DFT results

compound & symmetry & system & theory & remark & result \\
\hline
isolated neutral As–Y atom pair & - & lowest-lying state found, unrestricted orbitals & scalar-relativistic r2SCAN & - & spin-squared expectation value ⟨S²⟩ at 1.3 Å 2.00; spin-squared expectation value ⟨S²⟩ at 1.4 Å 2.00; spin-squared expectation value ⟨S²⟩ at 1.5 Å 2.00; spin-squared expectation value ⟨S²⟩ at 1.6 Å 2.00; spin-squared expectation value ⟨S²⟩ at 1.8 Å 2.01; spin-squared expectation value ⟨S²⟩ at 2 Å 0.00 \\
hexagonal Co & P6$_{3}$/mmc, #194 & random distribution of Si on the Co sublattice, 3.1 per 100 host sites, ferromagnetic initial configuration, static lattice, directionally averaged & r2SCAN + Kubo-Greenwood on PBEsol geometries & not checked against measurements; functionals differ widely on it; this functional tends to overestimate metals' moments & ρ$_{0}$↑ (↑ = spin parallel to the starting moments) 20 μΩ·cm; spin-resolved residual resistivity for spin opposite to the starting magnetization 86 μΩ·cm \\
dissociation of an isolated OsO$_{2}$F molecule into OsOF and O⁻ upon capture of a free electron & - & - & B2GP-PLYP-D3(BJ)//ωB97X-D3(BJ) & not checked against measurements & thermodynamic threshold energy at 0 K 4.90 eV \\
monoclinic HfO$_{2}$ & P2$_{1}$/c, #14 & carbon substitutional on hafnium, neutral, C relaxed off-center, resembling a vacancy-interstitial pair & GGA-PBEsol & - & carbon–oxygen separation for the 7th closest O in the combined coordination environment of C and its unrelaxed site 3.27 Å; stretching constant k(C–O) for the 7th nearest O among atoms neighboring C or its starting site -0.6 eV/Å²; carbon–oxygen separation for the 8th closest O in the combined coordination environment of C and its unrelaxed site 3.30 Å; stretching constant k(C–O) for the 8th nearest O among atoms neighboring C or its starting site -0.6 eV/Å² \\
the gas-phase reaction Ge(OiPr)4 + H2O → Ge(OH)(OiPr)3 + iPrOH & - & - & transition-state theory on PBE0-D3(BJ) & not checked against measurements; the barrier from the reactants' complex may be much higher & log10(k$_{obs}$/s⁻¹) under pseudo-first-order conditions, 100 Pa co-reactant, 200 °C -4.2; log10(k$_{obs}$/s⁻¹) under pseudo-first-order conditions, 100 Pa co-reactant, 300 °C -3.1; log10(k$_{obs}$/s⁻¹) under pseudo-first-order conditions, 100 Pa co-reactant, 400 °C -2.4 \\
Mo(110), with half a layer of O in threefold hollows (2×1) & - & - & RPBE on r2SCAN+rVV10 geometries & - & workfunction 4.9 eV \\
surface reaction CH$_{2}$CCH(ads) + O(ads) → CH$_{2}$CC(ads) + OH(ads) on Ir(211) & - & - & rev-vdW-DF2 & this method missed its lab check & energy barrier measured from the isolated adsorbed reactants 1.81 eV \\
the gas-phase dissociative ionization e⁻ + iPrCpH → C8H11⁺ (SMILES C[C](C)C1=CC=CC1) + H + 2 e⁻ & - & parent molecule: 1-isopropylcyclopentadiene & CCSD(T)//ωB97X-D3(BJ) & - & thermodynamic threshold energy at 0 K 9.72 eV \\
perovskite-type SrHfO$_{3}$ with 1 Sr on the Hf sublattice and 1 vacancy on the O sublattice per 8 formula units & - & stress-free P1 structure, lowest-energy arrangement identified & LDA & not checked against measurements & calculated electronic band gap 2.5 eV \\
isolated neutral Si–V atom pair & - & lowest-energy electronic solution found, head-on encounter, energy as E$_{CM}$ & scalar-relativistic CCSD(T) & not checked against measurements & distance of closest approach at 1000 eV 0.4399 Å; distance of closest approach at 3000 eV 0.288 Å \\
formation of Ir(CH$_{2}$CHCH$_{2}$)(SiH$_{3}$)$_{2}$(CO)$_{2}$ from Ir(CH$_{2}$CHCH$_{2}$)(CO)$_{2}$ and Si$_{2}$H$_{6}$ by gas-phase oxidative addition & - & - & ωB97X-D3(BJ) & - & Si···Si separation in the product (cleaved bond) 3.02 Å; product-state Si–Si bond order from Mayer analysis (bond broken in the reaction) 0.20; Ir-Si distance (shorter new bond in the product) 2.39 Å; Ir-Si Mayer bond order (shorter new bond in the product) 0.72; Ir-Si distance (longer new bond in the product) 2.41 Å; Ir-Si Mayer bond order (longer new bond in the product) 0.73 \\
antipolar Pbca-ZrO$_{2}$ with 3.12% of the host cations replaced by magnesium and 1.56% of the oxygen sites left vacant to compensate & - & epitaxially strained to the (111) plane of the polar phase at 0% biaxial strain, in its own lowest-energy orientation, single Zr$_{31}$MgO$_{63}$ SQS & r²SCAN & not checked against measurements & energy referenced to the polar Pca21 film -5.5 meV per formula unit \\
gaseous Ge(tfac)2 & - & tfac: trifluoroacetylacetonato & ωB97M-V//PBE0-D3(BJ) & - & ground-state spin multiplicity 1 \\
an isolated pair of neutral V and Rb atoms & - & lowest electronic state found, positive if the Rb end is positive & scalar-relativistic r2SCAN & - & permanent dipole moment (PDM) at R = 1.2 Å -0.30 D; permanent dipole moment (PDM) at R = 1.3 Å -0.09 D; permanent dipole moment (PDM) at R = 1.4 Å 0.29 D; permanent dipole moment (PDM) at R = 1.5 Å 0.82 D; permanent dipole moment (PDM) at R = 1.6 Å 1.48 D; permanent dipole moment (PDM) at R = 1.8 Å 3.09 D \\
HfO$_{2}$ on gallium-terminated (001) GaAs & - & As atom (bonded to 4 Ga at 2.45 to 2.46 Å; 7.6 Å into the GaAs from the interface) in a stack & HSE & one small model of the interface & q$_{IAO}$(As) in the ground state -0.08 e \\
clean (100) surface of TiN & - & reaction Ta(NMe2)5 → Ta(NMe2)4* + NMe2* (Ta(NMe2)5 = pentakis(dimethylamido)tantalum), in-plane cell area 1.16 nm² & r2SCAN+rVV10 & crowded by its periodic images & Bader charge of the reacting Ti atom at the transition state 1.92 e; Bader charge of the reacting Ta atom at the transition state 2.51 e; Bader charge of the reacting N atom at the transition state -1.18 e \\
amorphous InGaZnO4 of low density (5.53 g/cm³) & - & Ga atom (bonded to 4 O; 2.91 Å from the defect) at an O vacancy holding one H (charge -1; as H on metal; the missing O was bonded to 2 In and 1 Ga; nearest metals Ga at 2.0 Å, In at 2.6 Å, In at 2.9 Å, Ga at 2.9 Å and Zn at 3.3 Å) & r²SCAN & not checked against measurements; a learned potential made the glass; metals trap two of the electrons, and in HSE06 such forms are almost never as stable as charge +1; without the cell's charged background, about 0.2 eV higher per unit of positive charge; with the core hole its sign may differ & initial-state Ga 1s core-level binding energy shift relative to the Ga average in the defect-free film 0.05 eV; change in the atom's initial-state Ga 1s binding energy on introducing the defect 0.19 eV \\
bare Cu(111) slab & - & reaction HfCp(NMe2)3 → C11H22HfN3* + H* (by C-H scission; HfCp(NMe2)3 = (cyclopentadienyl)tris(dimethylamido)hafnium) at a full inhibitor layer of iodoethane (bound by EtI → C2H5* + I*; 2.7 per nm²), less one molecule per cell,, in-plane cell area 1.48 nm² & r2SCAN+rVV10 & - & Bader charge of the reacting Cu atom at the transition state 0.06 e; Bader charge of the reacting C atom at the transition state 0.56 e; Bader charge of the reacting H atom at the transition state -0.24 e \\
gaseous Ta(iPr)F4 & - & name: tetrafluoro(isopropyl)tantalum & ωB97X-D3(BJ) & - & zero-point vibrational energy 2.789 eV \\
β-Ga2O3 & C2/m & Te on O's site, on the O site with 3 Ga neighbours at a mean 1.91 Å, net spin 1 μB at charge +3 and 0 μB at charge +2 & HISS & one charge is never the lowest (negative U); the host also self-traps holes; such barriers missed their lab check, and real ones can be far lower & classical hole capture barrier at charge +2 from the configuration coordinate diagram 0.17 eV; Marcus barrier height for hole trapping at the defect with charge +2 0.10 eV \\
bare RuAl (110) substrate & - & surface Ru atom (bonded to 6 Al and 4 Ru, and to Cl of the adsorbate; 0.1 Å above the adsorbate-free surface's top heavy atom; one of 3 alike) beside reacted GeCl4 (split into ClGe (on Ru) and 3 × Cl (on Al and Ru)), at a coverage of 1.00/nm² & PBEsol ΔSCF on r2SCAN+rVV10 geometries & its lab check passed, but had no case like this; its calibration, in a metal, may not carry over; other products may be lower & Ru 3d5/2 core-level binding energy relative to E$_{F}$ (calibrated against one experimental peak) 278.71 eV \\
an adlayer of atomic F on Ru/Si-terminated CsCl-type RuSi(110) & - & 0.97 nm² cell & rev-vdW-DF2 & not checked against measurements & E$_{f}$ per adsorbate at 1.0 nm⁻² (average, referenced to F$_{2}$(g)) -3.52 eV; E$_{f}$ per adsorbate at 4.1 nm⁻² (average, referenced to F$_{2}$(g)) -3.45 eV; E$_{f}$ per adsorbate at 6.2 nm⁻² (average, referenced to F$_{2}$(g)) -3.41 eV; E$_{f}$ per adsorbate at 8.2 nm⁻² (average, referenced to F$_{2}$(g)) -3.37 eV \\
isolated neutral Se–La atom pair & - & lowest-energy electronic solution found, head-on encounter, energy as E$_{CM}$ & scalar-relativistic ωB97M-V & not checked against measurements & distance of closest approach at 1000 eV 0.683 Å; distance of closest approach at 3000 eV 0.4808 Å \\
amorphous indium zinc oxide with an atomic In:Zn ratio of 5:1 & - & O atom (bonded to 4 In; to 3 In without the defect; 2.56 Å from the defect) at an O vacancy holding two H (charge 0; as two H on metals; the missing O was bonded to 3 In; nearest metals In at 2.0 Å, In at 2.1 Å, In at 2.3 Å, In at 2.8 Å and In at 3.3 Å) & r²SCAN & such values missed their lab check; a learned potential made the glass & ¹⁷O NMR quadrupolar coupling parameter C_Q 2.85 MHz; quadrupolar asymmetry parameter η$_{Q}$ 0.35 \\
amorphous indium zinc oxide with an atomic In:Zn ratio of 1:3 & - & In atom (bonded to 5 O at 2.08 to 2.27 Å), no defects, quench #4 & r²SCAN & such values missed their lab check, which had only other elements; a learned potential made the glass & C_Q(¹¹⁵In) -78 MHz; quadrupolar asymmetry parameter η$_{Q}$ 0.27 \\
reaction Pt(acac)2* → Pt(CH3C(O)CHC(CH2)O)(acac)* + H* on Si-terminated PtSi(011) (axes b < a < c) & - & acac: acetylacetonate & RPBE//rev-vdW-DF2 & this method puts whole depositions too far uphill & energy change of the surface reaction, each species adsorbed on its own -2.43 eV \\
cubic BN & F-43m, #216 & copper interstitial, charge state +1, free-carrier scattering neglected, defect concentration 1 × 10²⁰ cm⁻³ & HSE06 (partly with r2SCAN force constants) + T-matrix and Boltzmann transport & the same calculation in r2SCAN missed its lab check on dopants that give free carriers; the defect's scattering is probably a little low; from a small supercell, whose images affect the defect strongly & average inverse relaxation time for phonon-defect scattering at 3 THz 33 ns⁻¹; average inverse relaxation time for phonon-defect scattering at 4 THz 1200 ns⁻¹; average inverse relaxation time for phonon-defect scattering at 6 THz 63 ns⁻¹; average inverse relaxation time for phonon-defect scattering at 8 THz 56 ns⁻¹; average inverse relaxation time for phonon-defect scattering at 12 THz 130 ns⁻¹; average inverse relaxation time for phonon-defect scattering at 16 THz 180 ns⁻¹ \\
amorphous phase of In-Ga-Zn-O with 1:2:1 cation stoichiometry & - & O atom (bonded to 2 Ga and 1 Zn at 1.87 to 1.97 Å), no defects, quench #4 & r²SCAN & such values missed their lab check; a learned potential made the glass & ¹⁷O NMR quadrupolar coupling parameter C_Q 5.41 MHz; quadrupolar asymmetry parameter η$_{Q}$ 0.45 \\
missing O atom near the interface of amorphous Al$_{2}$O$_{3}$ with amorphous In$_{3}$GaZn$_{2}$O$_{8}$ & - & layer: amorphous Al$_{2}$O$_{3}$, distance from interface 2: 1.4 Å, bonded atoms: 3 Al & HSE & one site in one model & total spin magnetic moment (q = +2) 0.00 μB; smallest Al-Al interatomic distance across the vacant site (charge state +2) 4.40 Å \\
atomic Cl adsorbed on chlorinated rutile TiO2(110), with 2.6 terminal Cl and 2.6 bridging Cl per nm² & - & surface coverage 0.87 /nm² & ωB97M-V//r2SCAN+rVV10 & not checked against measurements; depends on the slab's thickness; a bond of the surface opens & adsorption energy (negative if bound) -0.96 eV; binding energy relative to ½ Cl$_{2}$ (negative = more stable than ½ Cl$_{2}$) 0.29 eV \\
the reaction CHNH* → CH* + NH* on Si-terminated C54-TiSi2(111) & - & - & rev-vdW-DF2 & not checked against measurements & energy change of the surface reaction, each species adsorbed on its own -0.40 eV \\
single Na atom on freestanding pristine monolayer GaS & - & - & r2SCAN+rVV10 & not checked against measurements & through-plane migration barrier across the sheet from the landing site 2.29 eV \\